First-principles data

crystal  symmetry  functional  G [GPa]  tensile modulus [GPa]
Ni11V8O32  P-1  r2SCAN+U  61  157
tetragonal CuPdVO6 (copper palladium vanadium oxide)  P4_2nm  r2SCAN  64  174
hexagonal SrPdAs (strontium palladium arsenide)  P6_3/mmc  r2SCAN+rVV10  33  85
Cu3POSe3  Cm  r2SCAN  22  59
tetragonal thallium indium telluride  I4/mcm  r2SCAN+rVV10  16  40
orthorhombic Ba4AsTe2Br  Cmmm  r2SCAN+rVV10  17  43
cubic Li2TaGa intermetallic  F-43m  r2SCAN  36  94
Y3O2  P-3m1  r2SCAN  20  54